Computed values

* B2 RuTa (space group Pm-3m): optB88-vdW DOS within ~0.2 eV of E_F 1.582 states/eV per atom, mean carrier speed at the Fermi energy 3.417 10⁵ m/s
* L12 Pd3Au (space group Pm-3m): r2SCAN DOS within ~0.2 eV of E_F 1.111 states/eV per atom, mean carrier speed at the Fermi energy 3.204 10⁵ m/s
* rhombohedral PtNiSe2 (space group R3m), at the lattice parameters of PtNiTe2: PBE+D3(BJ) DOS within ~0.2 eV of E_F 0.659 states/eV per atom, mean carrier speed at the Fermi energy 4.365 10⁵ m/s
* bcc Nb: rSCAN DOS within ~0.2 eV of E_F 1.456 states/eV per atom, mean carrier speed at the Fermi energy 5.835 10⁵ m/s
* cubic Cr (space group Im-3m): AM05 DOS within ~0.2 eV of E_F 0.665 states/eV per atom, mean carrier speed at the Fermi energy 5.425 10⁵ m/s, Hill shear modulus 141.9 GPa, Hill-averaged Young's modulus 367.1 GPa, C11 553.3 GPa, C12 167.6 GPa [lab value: shear modulus = 115.4 GPa, Young's modulus = 279 GPa (293 K), C11 = 350 GPa (single crystal, 293 K), C12 = 67.8 GPa (bcc, single crystal, 298 K)]
* monoclinic WGeSi (space group Cm): PBEsol DOS within ~0.2 eV of E_F 0.158 states/eV per atom
* monoclinic Ti4AlSiC2 (space group Pm), P = 10 GPa: PBE DOS within ~0.2 eV of E_F 0.405 states/eV per atom
* Sn2Si3C4Ge (space group P3m1), -2.25% biaxial strain in the (0001) plane: LDA DOS within ~0.2 eV of E_F 0.143 states/eV per atom
* NbMoN2 (space group P-6m2), at 10 GPa: PBEsol DOS within ~0.2 eV of E_F 0.371 states/eV per atom
* orthorhombic RhPt2 (space group Immm): LDA (VWN) DOS within ~0.2 eV of E_F 1.979 states/eV per atom, mean carrier speed at the Fermi energy 3.463 10⁵ m/s
* monoclinic CuIn4 (space group C2/m): WC DOS within ~0.2 eV of E_F 0.442 states/eV per atom
* tetragonal Tl2ZnHgBr6 (space group P4/mmm), P = 4.5 GPa: PBEsol DOS within ~0.2 eV of E_F 0.049 states/eV per atom